| compound | space group | system | method | remark | surface energy per unit area [J/m²] |
|---|---|---|---|---|---|
| AgSbSe (100) | P21/c | - | DFT (r2SCAN) | - | 0.21 |
| ThCo2 | I41/amd | (110) surface | DFT (r2SCAN) | - | 1.63 |
| Ti5CrIn2 (310) | I4/mcm | - | DFT (r2SCAN) | - | 1.80 |
| SnPo | Fm-3m | (100) surface | r2SCAN+rVV10 | - | 0.34 |
| Zn11P6S2 (100) | I-43m | - | r2SCAN+rVV10 | - | 0.98 |
| ScNi2Pd4 (010) | P21/m | - | DFT (r2SCAN) | - | 1.83 |
| SrBeO2 (01-12) | P3121 | - | DFT (r2SCAN) | - | 1.04 |
| InHf2TaO8 (105) | I-42m | - | DFT (r2SCAN) | - | 1.35 |
| CaCl2 (calcium chloride) | Pbca | (210)-oriented surface | DFT (r2SCAN) | - | 0.31 |
| Be4Ni3Al5O16 (-211) | P1 | - | DFT (r2SCAN) | may be polar | 1.89 |
| MgTi4Mn2 (11-20) | R-3m | - | DFT (r2SCAN) | - | 1.74 |
| NaIn3 (11-1) | C2/m | - | DFT (r2SCAN) | - | 0.49 |
| Ho3Ru3InGa8 (110) | Pm-3m | - | DFT (r2SCAN) | - | 1.45 |
| Cs4ON10 (100) | C2 | - | r2SCAN+rVV10 | perhaps lowered by a distortion | 0.31 |
| Fe2O(O2)2 (110) | I422 | - | r2SCAN+U | - | 0.54 |
| Mo7ReSi16 (001) | P4/mmm | - | DFT (PBEsol) | - | 2.55 |